Calculations on the band of the antisymmetric N-H stretch of hydrogen-bonded NH2 bonded to Si (one mode per cell) at the reacting site after the step Ru(chd)(CO)3 → Ru(chd)(CO)2* + CO (chd = 1,3-cyclohexadiene) on β-Si3N4(0001) with 6.0 NH2 and 6.0 NH per nm² (1.5 nm² cell) with r2SCAN+rVV10 (remark: such values missed their lab check in r2SCAN+rVV10; the product may have lower forms; rough for a hydrogen-bonded group) yield a Morse-estimated fundamental ν$_{01}$ of 3484 cm⁻¹.

Calculations on the band of the O-H stretch of hydrogen-bonded OH bonded to Si (one mode per cell) at the reacting site before the step O-HfCl3* + H2S → O-HfCl2(SH)* + HCl (earlier: HfCl4 binds at O-H and loses Cl as HCl) on hydroxylated (101) face of α-cristobalite SiO$_{2}$ with 4.9 OH nm⁻² present as single silanols (in-plane cell area of 1.6 nm²) with r2SCAN+rVV10 (remark: such values missed their lab check in r2SCAN+rVV10; rough for a hydrogen-bonded group) yield a Morse-estimated fundamental ν$_{01}$ of 3417 cm⁻¹.